Simulation summary

Crystal	Space group	Case	Functional	Remark	Result
Ba3CaRu2O9	P-3m1, trigonal	Cu(Ru) defect, doped with 25% copper	PBEsol	doubtful: two programs disagree under PBEsol	density of electronic states g(E) within roughly 0.4 eV on either side of the Fermi level 0.396 states/eV per atom; net μ_spin per cell 3.438 Bohr magnetons; maximum atom-resolved spin moment 1.059 Bohr magnetons
Rh2NiGa3	P4/mmm, tetragonal	v(Rh)^{0} defect, cell size N_atoms = 24	WC	-	density of electronic states g(E) within roughly 0.4 eV on either side of the Fermi level 0.460 states/eV per atom
Y2CuZnAs2O2	P-4m2, tetragonal	-	r2SCAN+SOC	-	density of electronic states g(E) within roughly 0.4 eV on either side of the Fermi level 0.201 states/eV per atom
barium silicide	P6/mmm, hexagonal	-	HSE12s	-	density of electronic states g(E) within roughly 0.4 eV on either side of the Fermi level 0.469 states/eV per atom
Sc2SbBi	R-3m, rhombohedral	-	HSE06	-	density of electronic states g(E) within roughly 0.4 eV on either side of the Fermi level 0.131 states/eV per atom
Ba2MnZn2As2O2	I4/mmm, tetragonal	v(Zn)^{0} defect, cell size N_atoms = 36	r2SCAN	-	density of electronic states g(E) within roughly 0.4 eV on either side of the Fermi level 0.161 states/eV per atom; spin polarization near the Fermi level 33.15 %; net μ_spin per cell 18.67 Bohr magnetons; maximum atom-resolved spin moment 4.101 Bohr magnetons
D022 tantalum trialuminide	I4/mmm, tetragonal	-	vdW-DF3-opt2	-	density of electronic states g(E) within roughly 0.4 eV on either side of the Fermi level 0.195 states/eV per atom
Y2Pd12BiSb	I4/mmm, tetragonal	-	AM05	-	density of electronic states g(E) within roughly 0.4 eV on either side of the Fermi level 0.441 states/eV per atom
Ca2Pt4Zn3Sn	P-4m2, tetragonal	-	SOGGA	-	density of electronic states g(E) within roughly 0.4 eV on either side of the Fermi level 0.362 states/eV per atom
GeSi4C2	Cm	-	r2SCAN	-	density of electronic states g(E) within roughly 0.4 eV on either side of the Fermi level 0.164 states/eV per atom
BaMnFeP2	I-4m2, tetragonal	As(P) defect, 1 of 10 replaced	LDA	-	density of electronic states g(E) within roughly 0.4 eV on either side of the Fermi level 0.899 states/eV per atom; spin polarization near the Fermi level -29.18 %; net μ_spin per cell 5.023 Bohr magnetons; maximum atom-resolved spin moment 0.801 Bohr magnetons
NbW3S5Te3	P3m1	neutral W-on-Te antisite (site 1 of 3), 36-atom cell	optB86b-vdW	-	density of electronic states g(E) within roughly 0.4 eV on either side of the Fermi level 0.409 states/eV per atom
Zr3IrRhAuZn3	P3, trigonal	Cd(Zn) defect, 1 of 9 replaced	PBEsol	-	density of electronic states g(E) within roughly 0.4 eV on either side of the Fermi level 0.599 states/eV per atom
ZrNbSi2As2	P4mm, tetragonal	v(Nb)^{0} defect, cell size N_atoms = 24	PBEsol	-	density of electronic states g(E) within roughly 0.4 eV on either side of the Fermi level 0.326 states/eV per atom
LaZr2Ga2	I4/mmm, tetragonal	Ga(Zr)^{0} defect, cell size N_atoms = 25	r2SCAN+SOC	-	density of electronic states g(E) within roughly 0.4 eV on either side of the Fermi level 0.943 states/eV per atom
Mg3Ge2	P43212, tetragonal	Ga(Ge) defect, 1 of 16 replaced	PBEsol	-	density of electronic states g(E) within roughly 0.4 eV on either side of the Fermi level 0.305 states/eV per atom
Hf4Zr3C7	R-3m, rhombohedral	v(C)^{0} defect (site 4 of 4), cell size N_atoms = 42	r2SCAN+SOC	-	density of electronic states g(E) within roughly 0.4 eV on either side of the Fermi level 0.138 states/eV per atom
TaIrCo	P63/mmc	Nb substituting for Ta, 8.33% Nb	HISS	-	density of electronic states g(E) within roughly 0.4 eV on either side of the Fermi level 0.452 states/eV per atom
Y3SeS2	P-3m1, trigonal	v(Y)^{0} defect (next to 3 S and 3 Se), cell size N_atoms = 24	LAK	-	density of electronic states g(E) within roughly 0.4 eV on either side of the Fermi level 0.376 states/eV per atom
TaMo2CN2	P-6m2, hexagonal	v(Ta)^{0} defect, cell size N_atoms = 24	rev-vdW-DF2	-	density of electronic states g(E) within roughly 0.4 eV on either side of the Fermi level 0.315 states/eV per atom
La4Co2PdAuC2	I4/mmm, tetragonal	-	HSE06	-	density of electronic states g(E) within roughly 0.4 eV on either side of the Fermi level 0.417 states/eV per atom; G_VRH 39.22 GPa; Young's modulus E in the Hill approximation 104.2 GPa; frequency of the highest optical mode at Γ in the computed cell 736.6 cm^-1; ν_H 0.328; speed of sound (longitudinal, polycrystalline) 4.352 km s⁻¹
Pd5Si	Cmcm, orthorhombic	v(Si)^{0} defect, cell size N_atoms = 36	HSE06	-	density of electronic states g(E) within roughly 0.4 eV on either side of the Fermi level 0.486 states/eV per atom
NaTmS2	R-3m, rhombohedral	Zr(Tm) defect, doped with 25% zirconium	HSE06	-	density of electronic states g(E) within roughly 0.4 eV on either side of the Fermi level 0.267 states/eV per atom; spin polarization near the Fermi level -86.57 %; net μ_spin per cell 5.003 Bohr magnetons; maximum atom-resolved spin moment 1.937 Bohr magnetons
La4Cu3S4O4	Fmm2, orthorhombic	v(Cu)^{0} defect (site 1 of 2), cell size N_atoms = 30	HSE06	-	density of electronic states g(E) within roughly 0.4 eV on either side of the Fermi level 0.328 states/eV per atom
NiPo	P63/mmc	neutral Po vacancy, 32-atom cell	r2SCAN	-	density of electronic states g(E) within roughly 0.4 eV on either side of the Fermi level 0.661 states/eV per atom
TiTaW2	F-43m	neutral W vacancy (next to 4 Ti and 4 W), 32-atom cell	BEEF-vdW	-	density of electronic states g(E) within roughly 0.4 eV on either side of the Fermi level 1.131 states/eV per atom
MgHf3N4	Pm-3m, cubic	v(N)^{0} defect (next to 6 Hf), cell size N_atoms = 32	SCAN	-	density of electronic states g(E) within roughly 0.4 eV on either side of the Fermi level 0.182 states/eV per atom
EuRhAl4Si2	P4/mmm	Ru substituting for Rh, 1 in 4	PBEsol	-	density of electronic states g(E) within roughly 0.4 eV on either side of the Fermi level 0.573 states/eV per atom; spin polarization near the Fermi level 54.88 %; net μ_spin per cell 27.37 Bohr magnetons; maximum atom-resolved spin moment 6.731 Bohr magnetons
Nb3W4	R3, rhombohedral	v(W)^{0} defect (site 2 of 2), cell size N_atoms = 35	r2SCAN+D3(BJ)	-	density of electronic states g(E) within roughly 0.4 eV on either side of the Fermi level 0.660 states/eV per atom
Fe6Co4PdNi	P2/m, monoclinic	Pd(Co)^{0} defect (site 1 of 2), cell size N_atoms = 24	PBEsol	-	density of electronic states g(E) within roughly 0.4 eV on either side of the Fermi level 0.988 states/eV per atom; spin polarization near the Fermi level -65.93 %; net μ_spin per cell 47.26 Bohr magnetons; maximum atom-resolved spin moment 2.790 Bohr magnetons
Zr4CuP	P4/mcc	neutral Zr-on-Cu antisite, 24-atom cell	PBEsol	-	density of electronic states g(E) within roughly 0.4 eV on either side of the Fermi level 0.854 states/eV per atom
Co2Ni3Si10	I4/mmm, tetragonal	Sb(Si) defect (site 3 of 3), doped with 10% antimony	r2SCAN+rVV10+SOC	-	density of electronic states g(E) within roughly 0.4 eV on either side of the Fermi level 0.266 states/eV per atom